Computed values

We ran r²SCAN+rVV10 on Ac2TeSe [I41/amd] and found that its surface energy of the most stable facet and termination is 0.57 J/m² and its electron work function for the energetically most favorable surface orientation and termination is 2.57 eV. When CsSc6Te8 [P-3, #147] is calculated with DFT-r2SCAN, the surface energy of the most stable facet and termination is 0.37 J/m² and the electron work function for the energetically most favorable surface orientation and termination is 3.38 eV. When CsSc19C14 [I4/m] is calculated with DFT-r2SCAN, the surface energy of the most stable facet and termination is 0.71 J/m². When La7GaN4 [P4/mmm] is calculated with DFT-r2SCAN, the surface energy of the most stable facet and termination is 0.58 J/m² and the electron work function for the energetically most favorable surface orientation and termination is 2.38 eV. When KYPt7 [R-3m, #166] is calculated with DFT-r2SCAN, the surface energy of the most stable facet and termination is 0.52 J/m². When LiTa2Ru3 [P4/mmm, #123] is calculated with DFT-PBEsol, the surface energy of the most stable facet and termination is 0.75 J/m² and the electron work function for the energetically most favorable surface orientation and termination is 3.13 eV. When SrTh2ON2 [I4/mmm, #139] is calculated with DFT-r2SCAN, the surface energy of the most stable facet and termination is 0.34 J/m² and the electron work function for the energetically most favorable surface orientation and termination is 2.76 eV. We ran DFT-r2SCAN on Sc8C5F3 [P-4m2, #115] and found that its surface energy of the most stable facet and termination is 1.07 J/m² and its electron work function for the energetically most favorable surface orientation and termination is 2.95 eV. We ran DFT-r2SCAN on CoBe4Si [F-43m, #216] (element: Si) and found that its surface energy of the most stable facet and termination is 1.50 J/m². When Ba2RhH6 [Fm-3m, #225] is calculated with DFT-r2SCAN, the surface energy of the most stable facet and termination is 0.44 J/m². When CaRe9Ru50 [P-62m, #189] is calculated with DFT-r2SCAN, the surface energy of the most stable facet and termination is 0.58 J/m² and the electron work function for the energetically most favorable surface orientation and termination is 2.45 eV. When La2Rh3Al [R-3m] is calculated with DFT-r2SCAN, the surface energy of the most stable facet and termination is 0.92 J/m², the electron work function for the energetically most favorable surface orientation and termination is 1.85 eV and the plan-view Rh share of the lowest-surface-energy plane is 40 %. When Mn4AlB5 [Cmcm, #63] (element: Al) is calculated with DFT-r2SCAN, the surface energy of the most stable facet and termination is 1.17 J/m², the electron work function for the energetically most favorable surface orientation and termination is 4.21 eV and the plan-view Al share of the lowest-surface-energy plane is 88 %. When KHf3N4 [P6_3/mmc, #194] is calculated with r²SCAN+rVV10, the surface energy of the most stable facet and termination is 1.10 J/m² and the electron work function for the energetically most favorable surface orientation and termination is 3.54 eV. We ran r²SCAN+rVV10 on Ca2N [R-3m] and found that its surface energy of the most stable facet and termination is 0.56 J/m² and its electron work function for the energetically most favorable surface orientation and termination is 3.56 eV. When Hf7Rh2B11 [Pmmm, #47] is calculated with DFT-r2SCAN, the surface energy of the most stable facet and termination is 1.80 J/m², the electron work function for the energetically most favorable surface orientation and termination is 4.06 eV and the plan-view Rh share of the lowest-surface-energy plane is 73 %. We ran DFT-r2SCAN on SrSc18Hf5N24 [I4/mmm] and found that its surface energy of the most stable facet and termination is 1.09 J/m². When Hf9N10H2 [P-1, #2] is calculated with DFT-r2SCAN, the surface energy of the most stable facet and termination is 1.21 J/m² and the electron work function for the energetically most favorable surface orientation and termination is 2.91 eV. We ran r²SCAN+rVV10 on BaIrGeO [P4/nmm, #129] and found that its surface energy of the most stable facet and termination is 0.63 J/m² and its electron work function for the energetically most favorable surface orientation and termination is 1.25 eV. We ran DFT-r2SCAN on Lu2Ti2O5Se2 [I4/mmm] and found that its surface energy of the most stable facet and termination is 0.09 J/m². We ran DFT-r2SCAN on SrHf3N4 [R-3m, #166] and found that its surface energy of the most stable facet and termination is 1.10 J/m² and its electron work function for the energetically most favorable surface orientation and termination is 3.22 eV. We ran DFT-r2SCAN on LaSc18Hf5N24 [I4/mmm, #139] and found that its surface energy of the most stable facet and termination is 0.83 J/m² and its electron work function for the energetically most favorable surface orientation and termination is 1.17 eV. When Sc4In2O [I4/mmm] is calculated with DFT-r2SCAN, the surface energy of the most stable facet and termination is 0.77 J/m² and the electron work function for the energetically most favorable surface orientation and termination is 3.62 eV. We ran r²SCAN+rVV10 on BaLa7As6S2 [Pmmm, #47] and found that its surface energy of the most stable facet and termination is 0.42 J/m² and its electron work function for the energetically most favorable surface orientation and termination is 1.44 eV.